Au1 Ba1 O2 (C2/m, no. 12) by HSE06 hybrid DFT → formation energy -1.45 eV atom⁻¹
Mg1 N6 Zr5 (C2/m, no. 12) by r2SCAN meta-GGA → formation energy -1.85 eV atom⁻¹
Na₂Cu(SO₄)₂·6H₂O (P2₁/c, no. 14) by r2SCAN+U+rVV10 → formation energy -1.36 eV atom⁻¹
CuMgP2O7 (P-1) by r2SCAN+U → formation energy -2.40 eV atom⁻¹